Simulation summary

MACE-MPA-0 (machine-learned potential) run on LuInGaAlO6 [Cm] finished: formation energy per atom = -2.6 eV atom⁻¹
HSEsol run on MnVO3 [R-3], at 3 GPa finished: net magnetic moment μ = 0.8 μB per atom
MACE-MPA-0+D3(BJ) (machine-learned potential) run on InGaAl2O6 [R3] finished: volume per atom = 10 A^3/atom
SevenNet-l3i5 (machine-learned potential) run on Mg₂CdZnO₄ [P4/mmm], +1.5% isotropic strain within the (001) plane (remark: without LO-TO splitting) finished: highest optical phonon frequency at Γ = 555 cm^-1
DFT (r2SCAN) run on La₃TiSc₂O₉ [Cmmm] finished: formation energy per atom = -3.6 eV atom⁻¹
PBE+D3(BJ) run on ordered W₀.₂₅Mo₀.₇₅S₂ [Cm], +1.5% strain along [001], no Poisson relaxation finished: ⟨d_NN⟩ = 2.404 angstrom, shortest S–neighbor distance in the first coordination shell = 2.402 angstrom, longest S–neighbour distance in the first coordination sphere = 2.421 angstrom
DFT (PBEsol) run on CuPt-ordered InP₀.₅As₀.₅ [R3m] (remark: doubtful) finished: elastic stiffness constant C44 = 24.97 GPa, Poisson's ratio (Hill) = 0.294, hardness (Vickers, empirical estimate) = 4.265 GPa, longitudinal sound velocity v_l (polycrystalline) = 4.319 km s⁻¹, S-wave velocity of the polycrystalline material = 2.331 km s⁻¹, Θ_D (elastic) = 258.9 K
hybrid DFT (HSE06) run on Na₂CoSnO₄ [C2/m], +2% isotropic strain within the (001) plane finished: net magnetic moment μ = 0.4 μB per atom
DFT (PBE) run on stishovite (silicon dioxide) finished: harmonic average of the effective mass of holes over crystal directions = 1.276 m0
HSEsol run on V₂MoReSeS₇, two-dimensional crystal finished: maximum atom-resolved spin moment = 0.726 μB
vdW-DF-cx run on ordered Ta₀.₅Nb₀.₅N [Amm2] finished: density of states N(E) averaged over approximately E_F ± 0.4 eV = 0.093 states/eV per atom
DFT (PBE) run on PbSi₂ [C2/m] finished: volume per atom = 26 A^3/atom
PET-OMAD-S (machine-learned potential) run on InB₃N₂P₂ [P3m1] (remark: doubtful: it includes the strain energy of another functional's geometry) finished: formation energy per atom = 0.5 eV atom⁻¹
DFT (PBEsol) run on ZrS2 [P21/c] finished: m_e* = 0.55 m0
DFT (r2SCAN) run on ordered W₀.₅Mo₀.₅O₃ [Amm2], pressurized to 6 GPa (remark: doubtful) finished: m_e* = 0.43 m0
DFT (PBEsol) run on PZO (PbZrO₃) [P4mm], at the lattice parameters of PbTiO₃ finished: m_e* = 0.29 m0
HSE06@PBE run on alpha-GeTe [R3m], +2.25% biaxial strain in the (0001) plane, other dimensions held finished: calculated E_g = 1.0 eV; vs lab value: unstrained GeTe (R3m): optical gap = 0.5 eV
SevenNet-0 (machine-learned potential) run on CoIr₂NiSi₄ [Pm] finished: volume per atom = 13 A^3/atom
DFT-LDA run on ordered Mg₀.₃₇₅Cd₀.₆₂₅O [Pm] (remark: doubtful: the gap is so narrow that the bands may be inverted) finished: m_e* = 0.13 m0
DFT (r2SCAN) run on IrPd2NiGe2 [P-4m2] finished: density of states N(E) averaged over approximately E_F ± 0.2 eV = 0.353 states/eV per atom
r²SCAN+rVV10 run on GaNi₃ [Pm3̄m] finished: Θ_D (elastic) = 470.1 K
PET-OMAD-S+D3(BJ) (machine-learned potential) run on BiSbI [Cm] (remark: without LO-TO splitting) finished: highest optical phonon frequency at Γ = 168 cm^-1
PBE+D3(BJ) run on In₈Te₂Se₃S₃ [P3m1], uniaxial strain ∥ [11̄00]: -1.6% finished: strain energy per atom = 1.295 meV per atom, uniaxial stress (tension positive) = -0.855 GPa
HSE06@PBE run on WMoSTe₃ [Pmc2₁] (remark: doubtful: the step to a band edge, which was taken from another method's bands, may not hold here) finished: calculated E_g = 1.0 eV